At the HSE06 hybrid DFT level, Y₂ScN₃ (space group Immm) shows a theoretical energy band gap of 1.0 eV.
At the HSE06 hybrid DFT level, CsCu₂PuCl₈ (space group P3̄m1) shows a theoretical energy band gap of 0.5 eV.
According to HSE06 hybrid DFT, C₁₈H₁₆N₂S₃ (space group C2/c) has a theoretical energy band gap of 4.3 eV.
At the HSE06 hybrid DFT level, K₃ErSi₃O₈(OH)₂ (space group Pnma) (remark: 4f levels left out) shows a theoretical energy band gap of 6.5 eV.